Calculated properties

- the aqueous cleavage of the Si-O bond of Si(OH)3-OSi(OH)3 (a cluster model of SiO2) by HO2⁻ (keeping its O-O bond), 3 further explicit waters, etchant at 1 mol/L, associative path: ωB97M-V/C-PCM//B3LYP-D4 (remark: this method missed its lab check) overall free-energy barrier ΔG‡ (25 °C, largest climb from the reactants or any earlier minimum) 58.4 kJ/mol, per-bond log10 TST rate (rate in s⁻¹) for 1 M etchant at T = 25 °C 2.6
- the aqueous cleavage of the Si-N bond of Si(NH2)3-N(SiH3)2 (a cluster model of silicon nitride) by H3PO4 with H3O⁺, 3 further explicit waters, etchant at 1 mol/L, its parts already together, associative path: PBE0-D3(BJ)/SMD//B3LYP-D4 (remark: this method missed its lab check; probably overstates the barrier, as another protonated group would leave first; ωB97M-V's Si-N barriers are far below those from measured etch rates) overall free-energy barrier ΔG‡ (25 °C, largest climb from the reactants or any earlier minimum) 48.4 kJ/mol, lg(k/s⁻¹) per bond from Eyring theory at 25 °C and c(preassociated etchant) = 1 mol/L 4.3
- the aqueous oxidation of the Ge-Si bond of Ge(SiH3)2(OH)-SiH3 (a cluster model of SiGe) by HO2⁻, 3 further explicit waters, etchant at 1 mol/L, an alternative to the lowest path found, multistep oxidation: ωB97M-V/SMD//B3LYP-D4 (remark: this method missed its lab check; ωB97M-V's barriers for Ge and SiGe are far above those from measured etch rates) overall free-energy barrier ΔG‡ (25 °C, largest climb from the reactants or any earlier minimum) 32.0 kJ/mol
- oxidation of GeHF2–SiH3 (SiGe model cluster) at the Ge–Si bond by CH3COOOH(aq), with 3 extra water molecules treated explicitly, 1 mol L⁻¹ etchant, oxidation via a multistep mechanism: ωB97M-V/C-PCM//B3LYP-D4 (remark: this method missed its lab check; ωB97M-V's barriers for Ge and SiGe are far above those from measured etch rates) overall free-energy barrier ΔG‡ (25 °C, largest climb from the reactants or any earlier minimum) 86.9 kJ/mol, per-bond log10 TST rate (rate in s⁻¹) for 1 M etchant at T = 25 °C -2.4
- ring-opening reaction between aqueous OH⁻ and the strained-SiO2 model compound SiF2O(SiH2O)2 via Si–O scission at SiF2-O, 1 M etchant, 3 more waters treated explicitly, associative channel: ωB97M-V/C-PCM//B3LYP-D4 (remark: this method missed its lab check) overall free-energy barrier ΔG‡ (25 °C, largest climb from the reactants or any earlier minimum) 29.7 kJ/mol, per-bond log10 TST rate (rate in s⁻¹) for 1 M etchant at T = 25 °C 7.6
- the aqueous cleavage of the Ge-H bond of GeH(SiH3)F-H (a cluster model of SiGe) by HF2⁻, 3 further explicit waters, etchant at 1 mol/L, an alternative to the lowest path found, direct path with no adduct: r2SCAN-D4/SMD//B3LYP-D4 (remark: this method missed its lab check; ωB97M-V's barriers for Ge and SiGe are far above those from measured etch rates) overall free-energy barrier ΔG‡ (25 °C, largest climb from the reactants or any earlier minimum) 105.3 kJ/mol
- H3PO4-mediated aqueous-phase hydrolysis of the Si–N linkage in SiH-NH at one vertex of a cage-like silicon nitride cluster, Si4(NH)6, carrying H at its other vertices, 1 M etchant, 3 more waters treated explicitly, associative channel: r2SCAN-D4/SMD//B3LYP-D4 (remark: this method missed its lab check; rough, as its top isn't a saddle; ωB97M-V's Si-N barriers are far below those from measured etch rates) overall free-energy barrier ΔG‡ (25 °C, largest climb from the reactants or any earlier minimum) 17.7 kJ/mol, per-bond log10 TST rate (rate in s⁻¹) for 1 M etchant at T = 25 °C 9.7
- the aqueous cleavage of the Si-N bond of SiF-NH at a corner of the cage Si4(NH)6, whose other corners bear H (a cluster model of silicon nitride) by acid hydrolysis with H3O⁺, 3 further explicit waters, etchant at 1 mol/L, associative path: PBE0-D3(BJ)/SMD//B3LYP-D4 (remark: this method missed its lab check; ωB97M-V's Si-N barriers are far below those from measured etch rates) overall free-energy barrier ΔG‡ (25 °C, largest climb from the reactants or any earlier minimum) 20.4 kJ/mol, per-bond log10 TST rate (rate in s⁻¹) for 1 M etchant at T = 25 °C 9.2
- the aqueous cleavage of the Ga-P bond of Ga(OH)2(H2O)-PH2 (a cluster model of GaP) by OH⁻, no further explicit waters, etchant at 1 mol/L, an alternative to the lowest path found, hydrolysis: PBE0-D3(BJ)/SMD//B3LYP-D4 (remark: this method missed its lab check; the metal has fewer neighbors than in many solids, so may react far more easily than its film; the metal may hold too few waters; with so few waters the separated reactants lie too high, so the etchant seems too reactive; ωB97M-V's barriers on metals are below measured ones) overall free-energy barrier ΔG‡ (25 °C, largest climb from the reactants or any earlier minimum) 119.0 kJ/mol
- the aqueous cleavage of the Ge-O bond of GeH2(GeH3)-OH (a cluster model of germanium) by HF2⁻, 3 further explicit waters, etchant at 1 mol/L, an alternative to the lowest path found, associative path: PBE0-D3(BJ)/SMD//B3LYP-D4 (remark: this method missed its lab check; rough, as a constrained structure stands in for a saddle) overall free-energy barrier ΔG‡ (25 °C, largest climb from the reactants or any earlier minimum) 61.0 kJ/mol
- the aqueous cleavage of the Si-H bond of Si-H on the dimer of a nine-atom cage cut from Si(100) and capped with H (a cluster model of silicon) by HF2⁻, 3 further explicit waters, etchant at 1 mol/L, associative path: r2SCAN-D4/SMD//B3LYP-D4 (remark: this method missed its lab check) overall free-energy barrier ΔG‡ (25 °C, largest climb from the reactants or any earlier minimum) 96.3 kJ/mol, per-bond log10 TST rate (rate in s⁻¹) for 1 M etchant at T = 25 °C -4.1
- Si(OSiH3)2(OH)-OSiH3 + NH4⁺/F⁻ (aqueous Si–O cleavage, SiO2 cluster model), extra explicit H2O: 3, etchant: 1 mol/L, preassociated, mechanism: associative: LC-ωPBE-D3(BJ)/SMD//B3LYP-D4 (remark: this method missed its lab check) overall free-energy barrier ΔG‡ (25 °C, largest climb from the reactants or any earlier minimum) 75.3 kJ/mol, lg(k/s⁻¹) per bond from Eyring theory at 25 °C and c(preassociated etchant) = 1 mol/L -0.4
- aqueous Ge-O scission with HF2⁻ as the etching species (GeF3-OGe(OH)3 cluster for GeO2), 1 M etchant, 3 more waters treated explicitly, associative channel, distinct from the lowest-lying path found: ωB97M-V/SMD//B3LYP-D4 (remark: this method missed its lab check; rough, as a constrained structure stands in for a saddle) overall free-energy barrier ΔG‡ (25 °C, largest climb from the reactants or any earlier minimum) 52.6 kJ/mol
- H3PO4-induced Si–O scission of Si(NHSiH3)2(OH)-OSiH3 (SiON cluster model) in water, 1 M etchant, 3 more waters treated explicitly, associative channel: ωB97M-V/C-PCM//B3LYP-D4 (remark: this method missed its lab check) overall free-energy barrier ΔG‡ (25 °C, largest climb from the reactants or any earlier minimum) 71.6 kJ/mol, per-bond log10 TST rate (rate in s⁻¹) for 1 M etchant at T = 25 °C 0.3
- the aqueous oxidation of the Si-Si bond of SiH-Si across the dimer of a nine-atom cage cut from Si(100) and capped with H (a cluster model of silicon) by HO2⁻, 3 further explicit waters, etchant at 1 mol/L, multistep oxidation: r2SCAN-D4/SMD//B3LYP-D4 (remark: this method missed its lab check) overall free-energy barrier ΔG‡ (25 °C, largest climb from the reactants or any earlier minimum) 30.7 kJ/mol, per-bond log10 TST rate (rate in s⁻¹) for 1 M etchant at T = 25 °C 7.4
- Si-O bond breaking by liquid water in a cluster model of HSQ (SiH3-OSiH3), neat H₂O, associative path, 3 added explicit H₂O: ωB97M-V/SMD//B3LYP-D4 (remark: this method missed its lab check) overall free-energy barrier ΔG‡ (25 °C, largest climb from the reactants or any earlier minimum) 88.2 kJ/mol, lg(k/s⁻¹) per bond from Eyring theory in pure H2O at 25 °C -2.7